Computed values

When GdMo₄C₄ (I4/m) is calculated with r2SCAN, the density is 8.53 g/cm^3, the energy relative to competing phases is -21 meV per atom, the cohesive energy of the solid is 6.59 eV/atom and the N(EF) is 0.51 per eV per atom.

We ran r2SCAN on ZnMo₂Re₂S₈ (Imm2) and found that its density is 6.48 g/cm^3, its energy relative to competing phases is 4 meV per atom and its cohesive energy of the solid is 4.80 eV/atom.

When Ti₃InN (Pm3̄m) is calculated with r2SCAN, the density is 6.13 g/cm^3, the energy relative to competing phases is 28 meV per atom, the cohesive energy of the solid is 5.22 eV/atom and the N(EF) is 0.42 per eV per atom. When Ti3InN (Pm-3m) is measured, the density is 6.15 g/cm³ (cubic, X-ray density).

When LiCrVO4F (P-1) is calculated with PBE+U, the density is 3.31 g/cm^3.

When Na2MnIn (F-43m) is calculated with r²SCANh, the density is 3.83 g/cm^3.

We ran r2SCAN on LiSi₂B (C222₁) and found that its density is 2.34 g/cm^3, its energy relative to competing phases is 78 meV per atom and its cohesive energy of the solid is 4.36 eV/atom.

We ran r²SCAN+U on vanadium dioxide (Cm) and found that its density is 4.75 g/cm^3 and its energy relative to competing phases is 56 meV per atom. In the lab, VO2 (monoclinic, P21/c) shows a density of 4.65 g/cm³ (X-ray density).

When YCdPb (P63mc) is calculated with r2SCAN, the density is 8.66 g/cm^3, the cohesive energy of the solid is 3.06 eV/atom and the N(EF) is 0.371 per eV per atom.

We ran r²SCAN+rVV10 on RbTl₃(CO₃)Cl₂ (Pm) and found that its density is 6.04 g/cm^3, its energy relative to competing phases is 30 meV per atom and its cohesive energy of the solid is 4.09 eV/atom.

When Na₂NiCl₆ (Fm3̄m) is calculated with r²SCAN+rVV10, the density is 2.68 g/cm^3, the energy relative to competing phases is 99 meV per atom and the cohesive energy of the solid is 2.95 eV/atom.

When sodium trifluorostannate (R3m) is calculated with r2SCAN, the density is 3.75 g/cm^3, the energy relative to competing phases is 27 meV per atom and the cohesive energy of the solid is 4.03 eV/atom.

When ZrFeIr2Pt2 (I4/mmm) is calculated with r2SCAN, the density is 16.86 g/cm^3, the cohesive energy of the solid is 6.68 eV/atom and the N(EF) is 0.725 per eV per atom.

We ran r2SCAN on Li₃Al₂(PO₄)₃ (P1) and found that its density is 2.44 g/cm^3, its energy relative to competing phases is 64 meV per atom and its cohesive energy of the solid is 5.50 eV/atom.

When AcAu₂ (I4₁/amd) is calculated with PBEsol, the density is 13.15 g/cm^3 and the N(EF) is 0.51 per eV per atom.

When potassium azide (P4/mmm) is calculated with PBEsol, the density is 1.97 g/cm^3. When KN3 (I4/mcm) is measured, the density is 2.04 g/cm³ (293 K).

We ran PBE on Be₂Al₂O₅ (C2/c) and found that its density is 3.42 g/cm^3 and its cohesive energy of the solid is 6.11 eV/atom.

When Mn₂CH₂ (P3̄m1) is calculated with r2SCAN, the density is 5.88 g/cm^3, the cohesive energy of the solid is 3.73 eV/atom and the N(EF) is 0.414 per eV per atom.

When Zr₂OSe₃ (R3̄m) is calculated with r²SCAN+rVV10, the density is 5.55 g/cm^3, the energy relative to competing phases is 34 meV per atom and the cohesive energy of the solid is 5.91 eV/atom.

When Y₂Cu₂CdTe₅ (R3m) is calculated with PBE, the density is 5.84 g/cm^3, the energy relative to competing phases is 36 meV per atom and the cohesive energy of the solid is 3.62 eV/atom.

We ran r2SCAN on K₂NiH₆ (P3̄m1) and found that its density is 1.98 g/cm^3, its energy relative to competing phases is 50 meV per atom and its cohesive energy of the solid is 2.49 eV/atom.

We ran r2SCAN on Gd₂Re₂Be₁₅ (R3̄m) and found that its density is 6.32 g/cm^3, its energy relative to competing phases is 139 meV per atom, its cohesive energy of the solid is 4.32 eV/atom and its N(EF) is 0.27 per eV per atom.

When CsTlF₃ (Fm3̄m) is calculated with r2SCAN, the density is 5.96 g/cm^3, the energy relative to competing phases is -2 meV per atom and the cohesive energy of the solid is 3.52 eV/atom.

We ran r2SCAN on SiB₂O₅ (I4̄) and found that its density is 1.09 g/cm^3, its energy relative to competing phases is 66 meV per atom and its cohesive energy of the solid is 6.56 eV/atom.

We ran r²SCAN+U on CaVO₃ (C2/c) and found that its density is 4.29 g/cm^3 and its energy relative to competing phases is 11 meV per atom. When CaVO3 (perovskite type, Pnma) is measured, the density is 4.291 g/cm³ (X-ray cell volume).

When Sr2NBr (P-3m1) is calculated with r²SCAN+rVV10, the density is 4.65 g/cm^3, the energy relative to competing phases is 44 meV per atom and the cohesive energy of the solid is 4.06 eV/atom.

When Fe2(BO3)(CO3) (R32) is calculated with r2SCAN, the density is 4.10 g/cm^3, the energy relative to competing phases is 7 meV per atom and the cohesive energy of the solid is 5.80 eV/atom.

We ran r2SCAN on Hf6Ru3Au4Sn7 (R3) and found that its density is 10.97 g/cm^3, its energy relative to competing phases is 63 meV per atom, its cohesive energy of the solid is 5.12 eV/atom and its N(EF) is 0.60 per eV per atom.

When Ru₃Ir (P6₃/mmc) is calculated with r2SCAN, the density is 15.06 g/cm^3, the cohesive energy of the solid is 6.56 eV/atom and the N(EF) is 0.74 per eV per atom.

We ran PBE on Cs₄Pd₂Sn₉ (I4) and found that its density is 3.97 g/cm^3, its energy relative to competing phases is 22 meV per atom and its cohesive energy of the solid is 2.90 eV/atom.

We ran r²SCAN+U on CoPtO2 (R-3m) and found that its density is 11.57 g/cm^3, its energy relative to competing phases is -46 meV per atom and its N(EF) is 0.09 per eV per atom.

We ran r2SCAN on T′-La₂PdO₄ and found that its density is 7.16 g/cm^3, its energy relative to competing phases is 41 meV per atom, its cohesive energy of the solid is 6.15 eV/atom and its N(EF) is 0.39 per eV per atom. In the lab, La2PdO4 (I4/mmm) shows a density of 7.177 g/cm³ (powder, X-ray).

When monocalcium aluminate (Fd3̄m) is calculated with r2SCAN, the density is 3.49 g/cm^3, the energy relative to competing phases is 147 meV per atom and the cohesive energy of the solid is 6.13 eV/atom. Experiment gives CaAl2O4 (krotite, P21/c) a density of 2.94 g/cm³.